Computed values

formula; symmetry; case; method; remark; result
MoCr4Zn; F-43m; -; PET-OMat-S (machine-learned potential); -; "Voigt–Reuss–Hill shear modulus 95.13 GPa; isotropic Young's modulus in the Voigt–Reuss–Hill (VRH) scheme 248.5 GPa; C11 327.2 GPa; C12 157.0 GPa; C44 102.5 GPa; Hill-averaged Poisson ratio 0.306"
Zr4InCdC2; P-6m2; -; DFT (r2SCAN); -; formation enthalpy -0.8 eV per atom
Ir2HgGa; P4/mmm; -; DFT (r2SCAN); doubtful: two programs disagree under PBEsol; ΔE vs. Fm-3m order -183.4 meV per atom
Ni2AsI; R3m; 0.5 GPa; r²SCAN+rVV10; -; "density of states N(E) averaged over approximately E_F ± 0.2 eV 1.072 states/eV per atom; average v_F 2.660 10⁵ m/s"